First-principles data

Q: What does DFT-LDA give for the neutral gold self-interstitial (Auᵢ) in AuSnSb (F-43m, No. 216) (simulation box of 24 atoms)?
A: The N(E) within ~0.4 eV of EF is 0.389 states/eV per atom.